Computed values

Formula; Symmetry; Functional; Total magnetic moment per atom [μ_B/atom]
rhombohedral Rb3Bi3USe8; R-3m, No. 166; r2SCAN+rVV10; 0.0